With DFT (r2SCAN), we obtain for Zn replacing Hg in trigonal ordered Cd$_{0.5}$Hg$_{0.5}$Te (#156) (site fraction 1/9) a lattice constant a of 4.619 Å, a lattice constant c of 7.582 Å, a mean distance from the doped site to its 4 nearest neighbours of 2.680 Å and a change in volume per atom of -1.229 %.
With DFT (r2SCAN), we obtain for C replacing B in cubic perovskite ScRh$_3$B (12.5% C doping) a lattice constant a of 4.093 Å, a mean distance from the doped site to its 6 nearest neighbours of 2.022 Å and a change in volume per atom of -0.218 %.
Calculations on a 2D form of ordered AlTe$_{0.5}$Se$_{0.5}$ with DFT (r2SCAN) yield a lattice constant a of 3.929 Å, a mean distance to the nearest neighbour of 2.553 Å, a height between the outermost atoms of 4.968 Å and a mean distance from Se to its 3 nearest neighbours of 2.503 Å.
Calculations on O replacing N (site 3 of 6) in trigonal ordered Sc$_{0.5}$Al$_{0.5}$N (#156) (site fraction 1/18) with DFT-PBE yield a lattice constant a of 3.308 Å, a lattice constant c of 15.91 Å, a mean distance from the doped site to its 4 nearest neighbours of 2.088 Å and a change in volume per atom of 0.017 %.
With DFT-PBE, we obtain for Cr replacing Fe in CsCl-type CoFe (site fraction 1/16) a lattice constant a of 2.848 Å, a mean distance from the doped site to its 8 nearest neighbours of 2.482 Å and a change in volume per atom of 0.233 %.
With DFT-PBEsol, we obtain for Al substituting for Si (site 1 of 3) in TaSi3C2Ge2 (Cm) (1 in 9) a lattice constant a of 9.800 Å, a lattice constant b of 3.049 Å, a lattice constant c of 7.691 Å, a mean distance from the doped site to its 3 nearest neighbours of 1.940 Å and a change in volume per atom of 0.934 %.
With DFT (r2SCAN), we obtain for N replacing S in zirconium sulfocarbide MAX phase (25% N doping) a lattice constant a of 3.376 Å, a lattice constant c of 12.00 Å, a mean distance from the doped site to its 6 nearest neighbours of 2.442 Å and a change in volume per atom of -4.582 %.
With DFT-PBEsol, we obtain for rhombohedral HfTiC (#160) a lattice constant a of 3.170 Å, a lattice constant c of 14.90 Å, a density of 9.155 g/cm³, a mean distance to the nearest neighbour of 2.159 Å and a shortest distance between two atoms of 2.109 Å.
Calculations on orthorhombic MgTa$_2$O$_6$ (magnesium ditantalate) (#31) with DFT-PBEsol yield a lattice constant a of 7.497 Å, a lattice constant b of 5.491 Å, a lattice constant c of 5.151 Å, a density of 7.552 g/cm³, a mean distance to the nearest neighbour of 1.961 Å and a shortest distance between two atoms of 1.933 Å.
Calculations on W replacing Zr in B2 ZrRu (#221) (site fraction 1/16) with DFT-PBE yield a lattice constant a of 3.259 Å, a mean distance from the doped site to its 8 nearest neighbours of 2.765 Å and a change in volume per atom of -1.008 %.
Calculations on Ti substituting for Zr (site 1 of 3) in HfZr3N4 (P-3m1) (5.56% Ti) with DFT-PBEsol yield a lattice constant a of 3.144 Å, a lattice constant c of 21.66 Å, a mean distance from the doped site to its 6 nearest neighbours of 2.222 Å and a change in volume per atom of -0.785 %.
With DFT-PBEsol, we obtain for Ga-site Mg in ordered In₀.₂₅Ga₀.₂₅Al₀.₅N (Pm) (1-in-4 replacement) a lattice constant a of 5.300 Å, a lattice constant b of 3.220 Å, a lattice constant c of 5.602 Å, a mean distance from the doped site to its 4 nearest neighbours of 2.042 Å and a change in volume per atom of 0.692 %.